Computed values

formula  method  remark  calculated Tauc gap [eV]  RI at 633 nm
LaHfZrOxNy glass (La:Hf:Zr = 72:23:5, O:N = 77:23)  r2SCAN with HSE06's shift  a learned potential made the glass  3.42  2.234